DFT results

Task: estimate the RPBE result for a Si dangling bond (backed by two Si and one O) near the interface of HfSiO4 on Si(001) (0.6 Å into the Si from interface 2, the lower (001) face of Si against HfSiO4, total charge 0, reaction: Si• + HCl → Si-Cl + H) (remark: one path at one site in one model; the released atom ends up bonded, not free; an end point may not be fully relaxed; the path dips below its end; not checked against measurements).
Answer: FS energy referenced to the separated reactants, neutral dangling bond and gas-phase HCl 1.17 eV

Task: estimate the RPBE result for a Si• dangling bond, back-bonded to O, O and Ge, near the SiO2/Ge(001) interface (1.1 Å into the amorphous SiO2 from interface 2, total charge 0, reaction: Si• + HCl → Si-Cl + H) (remark: one path at one site in one model; the products have a lower arrangement; not checked against measurements).
Answer: FS energy referenced to the separated reactants, neutral dangling bond and gas-phase HCl 1.43 eV